DFT results

bare Mo(110) surface, surface Mo atom (bonded to 10 Mo, and to O of the adsorbate; level with the adsorbate-free surface's top heavy atom; one of 3 alike) beside intact adsorbed EtCOOH, 0.89 nm⁻² coverage
functional: r2SCAN ΔSCF on r2SCAN+rVV10 geometries
remark: its lab check passed, but had no case like this
Mo 3d5/2 core-electron binding energy (CEBE) from E_F on a scale anchored to one measured line: 227.85 eV
Mo 3d5/2 CLS relative to the substrate component: -0.05 eV
initial-state contribution to the Mo 3d5/2 core-level shift relative to the substrate peak: 0.08 eV
final-state relaxation term in BE(Mo 3d5/2) − BE(substrate Mo 3d5/2): -0.13 eV